1. hydroxylated hexagonal La2O3(0001), with 10.0 OH per nm², O atom (in C5H7O2; bonded to C, and to 2 La of the surface) of reacted acetylacetone (enol) (split into C5H7O2 (on La) and H (on O)), coverage 0.83 per nm²: r2SCAN ΔSCF on r2SCAN+rVV10 geometries (remark: its lab check passed, but had no case like this; one of several forms of this termination; the surface is metastable, as it has a lower form; the substrate's O line converged slowly; other products may be lower) initial-state contribution to the O 1s core-level shift relative to the substrate peak 2.21 eV